When a neutral C interstitial in delta-MoN in P63mc (32-atom cell) is calculated with r²SCAN, the D(E) averaged from about 0.4 eV below to about 0.4 eV above E_F is 0.392 states/eV per atom.

When PtZn2 in Fm-3m is calculated with GGA-PBE, the D(E) averaged from about 0.4 eV below to about 0.4 eV above E_F is 0.314 states/eV per atom.

We ran GGA-PBEsol on a neutral As vacancy in EuFe2As2 in I4/mmm (25-atom cell) (remark: doubtful) and found that its D(E) averaged from about 0.4 eV below to about 0.4 eV above E_F is 1.755 states/eV per atom, its spin polarization near E_F is 55.78 %, its net μ_spin per cell is 38.47 μ_B and its largest local magnetic moment (spin contribution) is 6.629 μ_B.

We ran r²SCAN on O_N (next to 1 Hf and 5 Zr) in tetragonal HfN₃Zr₂ in I4/mmm, no. 139 (1/15 substitution) and found that its D(E) averaged from about 0.4 eV below to about 0.4 eV above E_F is 0.302 states/eV per atom.

When monoclinic Hf₂NiPt₅Si₈ in Pm, no. 6 is calculated with revTPSS, the D(E) averaged from about 0.4 eV below to about 0.4 eV above E_F is 0.485 states/eV per atom.

We ran LDA on a neutral Nb-on-Hf antisite in HfTaNb2N4 in Pmm2 (32-atom cell) and found that its D(E) averaged from about 0.4 eV below to about 0.4 eV above E_F is 0.270 states/eV per atom.

We ran GGA-PBE on neutral Al_Ti in orthorhombic Al₆TaTi in Cmmm, no. 65 (32-atom supercell) and found that its D(E) averaged from about 0.4 eV below to about 0.4 eV above E_F is 0.322 states/eV per atom.

We ran GGA-PBEsol on neutral Va_Sb in NaCl-type GdSb (32-atom supercell) and found that its D(E) averaged from about 0.4 eV below to about 0.4 eV above E_F is 0.594 states/eV per atom, its spin polarization near E_F is -60.66 % and its largest local magnetic moment (spin contribution) is 6.957 μ_B.

When Al substituting for Si (next to 3 Hf, 4 Si and 1 Ti) in HfTiSi4 in C2/m (12.5% Al) is calculated with GGA-PBE, the D(E) averaged from about 0.4 eV below to about 0.4 eV above E_F is 0.257 states/eV per atom.

We ran GGA-PBEsol on C54 Si₂Ti in Fddd, no. 70 and found that its D(E) averaged from about 0.4 eV below to about 0.4 eV above E_F is 0.351 states/eV per atom.

We ran GGA-PBE on Be_Ga (next to 1 As and 3 Sb) in trigonal AsGa₃PSb in P3m1, no. 156 (1/12 substitution) and found that its D(E) averaged from about 0.4 eV below to about 0.4 eV above E_F is 0.088 states/eV per atom.

We ran r²SCAN on C49 Si₂Zr (ε_biaxial = +1.2%, strain plane (001)) and found that its D(E) averaged from about 0.4 eV below to about 0.4 eV above E_F is 0.233 states/eV per atom.

We ran r²SCAN on CoNi3H4 in Pm-3m and found that its D(E) averaged from about 0.4 eV below to about 0.4 eV above E_F is 0.551 states/eV per atom, its spin polarization near E_F is -20.82 % and its largest local magnetic moment (spin contribution) is 1.688 μ_B.

When a neutral Ni-on-Pt antisite in IrPtNi2Si4 in Pm (32-atom cell) is calculated with GGA-PBEsol, the D(E) averaged from about 0.4 eV below to about 0.4 eV above E_F is 0.270 states/eV per atom.

When Ge_Si (site 2 of 4) in monoclinic Pt₃Si₄Ti in Pm, no. 6 (1/16 substitution) is calculated with WC, the D(E) averaged from about 0.4 eV below to about 0.4 eV above E_F is 0.492 states/eV per atom.

We ran LDA on a neutral Nb interstitial in NbW2MoS8 in P-6m2 (36-atom cell) and found that its D(E) averaged from about 0.4 eV below to about 0.4 eV above E_F is 0.388 states/eV per atom.

When Al_Si in tetragonal LaPd₂Si₂ in I4/mmm, no. 139 (doped with 25% aluminum and biaxially strained by +1.5% in the (001) plane) is calculated with optB88-vdW, the D(E) averaged from about 0.4 eV below to about 0.4 eV above E_F is 0.585 states/eV per atom.

We ran GGA-PBEsol on tetragonal AsIn₃P₂ in P4mm, no. 99 and found that its D(E) averaged from about 0.4 eV below to about 0.4 eV above E_F is 0.385 states/eV per atom.

When Ge substituting for Al (next to 6 Al and 6 Ta) in Ta3Al5 in P4/mmm (1 in 20) is calculated with LDA, the D(E) averaged from about 0.4 eV below to about 0.4 eV above E_F is 0.475 states/eV per atom.

We ran GGA-PBE on Pb_Sn (site 6 of 6) in monoclinic AuCu₂Sn₃ in Cm, no. 8 (x_Pb = 16.7%) and found that its D(E) averaged from about 0.4 eV below to about 0.4 eV above E_F is 0.377 states/eV per atom.

We ran r²SCAN on NbWTi2O8 in Cm and found that its D(E) averaged from about 0.4 eV below to about 0.4 eV above E_F is 0.148 states/eV per atom.

We ran GGA-PBE on orthorhombic Rh₅Ti₃ in Pbam, no. 55 (remark: doubtful: the average over energy may be far from the value at the Fermi level itself, and can even change the other way) and found that its D(E) averaged from about 0.4 eV below to about 0.4 eV above E_F is 0.541 states/eV per atom.

When neutral Va_Zr in trigonal CWZr in P3m1, no. 156 (27-atom supercell) is calculated with GGA-PBEsol, the D(E) averaged from about 0.4 eV below to about 0.4 eV above E_F is 0.552 states/eV per atom.

When a neutral Cu vacancy (site 2 of 3) in η2-AlCu in C2/m (30-atom cell) is calculated with LDA (remark: doubtful), the D(E) averaged from about 0.4 eV below to about 0.4 eV above E_F is 0.207 states/eV per atom.